Calculated properties

r2SCAN+U run on calcium manganese tantalum oxide Ca2MnTaO6 (P2_1/m, No. 11) finished: electron mass parallel to the b-axis = 0.70 m0, effective mass of conduction electrons along a direction inclined 39° to the reciprocal lattice vector a* = 7.9 m0
r2SCAN+rVV10 run on AuSnSbTe3 (P2_1/m, No. 11) finished: electron effective mass m* parallel to the reciprocal axis a* = 0.17 m0, electron mass parallel to the b-axis = 0.22 m0, me* along c = 0.30 m0
r2SCAN+U+rVV10 run on cesium thallium cobalt bromide CsTlCoBr4 (P2_1/m, No. 11) finished: me* (6° from [001]) = 31 m0, effective mass of conduction electrons along a direction inclined 6° to the reciprocal lattice vector a* = 49 m0
r2SCAN run on potassium hafnium fluoride KHfF5 (Immm, No. 71) finished: electron effective mass along the a axis = 0.98 m0, electron mass parallel to the b-axis = 42 m0
r2SCAN+rVV10 run on PuP2O6F2 (C2/m, No. 12) finished: electron effective mass along the a axis = 8.5 m0, electron mass parallel to the b-axis = 17 m0
r2SCAN+U run on Sr2MnTiO6 (P4/mmm) finished: in-plane (ab) electron effective mass = 1.6 m0, me* along c = 0.23 m0
r2SCAN run on MnCr2GeS6 (R3) finished: in-plane (ab) electron effective mass = 0.98 m0, me* along c = 1.3 m0
r2SCAN run on cesium potassium cadmium fluoride CsKCdF4 (I4mm, No. 107) finished: in-plane (ab) electron effective mass = 0.51 m0, me* along c = 0.56 m0
r2SCAN+U run on FeOF (P42/m) finished: in-plane (ab) electron effective mass = 28 m0, me* along c = 13 m0
r2SCAN+rVV10 run on potassium silver bromide K5AgBr6 (C2/m, No. 12) finished: me* at 15° from [101] = 0.40 m0, me* at 15° from [10−1] = 0.42 m0, electron mass parallel to the b-axis = 0.43 m0
r2SCAN+rVV10 run on C12H10AgN3O5 (C2, No. 5) finished: me* (2° from [001]) = 3.0 m0, electron mass parallel to the b-axis = 7.8 m0, effective mass of conduction electrons along a direction inclined 2° to the reciprocal lattice vector a* = 17 m0
r2SCAN run on TcAlSi (P4/nmm) finished: in-plane (ab) electron effective mass = 0.81 m0, me* along c = 0.44 m0
r2SCAN run on ScNb(PO4)2(SO4) (Cc, No. 9) finished: me* along c = 2.6 m0, electron mass parallel to the b-axis = 4.1 m0
r2SCAN+rVV10 run on strontium tin oxide SrSn2O3 (Pcca, No. 54) finished: electron effective mass along the a axis = 0.69 m0, me* along c = 0.80 m0, electron mass parallel to the b-axis = 2.8 m0
r2SCAN+U run on MgV2O2(PO4)2 (P1, No. 1) finished: me* (5° from [001]) = 2.2 m0, effective mass of conduction electrons along a direction inclined 19° to the reciprocal lattice vector a* = 14 m0, me* at 20° from [1−10] = 36 m0
r2SCAN run on Li3NpSb2Se6 (C2/m, No. 12) finished: electron mass parallel to the b-axis = 0.50 m0, electron effective mass me* at 3° from a = 0.51 m0, electron mass 3° off the ab-plane normal = 5.3 m0